DFT results

Task: estimate the rev-vdW-DF2//r²SCAN+rVV10 result for tricarbonyl(trimethylenemethane)ruthenium adsorbed on a full inhibitor layer of (dimethylamino)trimethylsilane (bound by SiMe3(NMe2) + H* → SiC3H9* + C2H7N; 3.1 per nm²), less one molecule per cell, on hydroxylated m-HfO$_2$($\bar{1}$11) (2.3 terminal OH/nm², 2.3 bridging OH/nm²) (1.31 nm² cell) (remark: not checked against measurements; the reference layer relaxed to a lower form).
Answer: molecular adsorption energy (negative if bound) -0.31 eV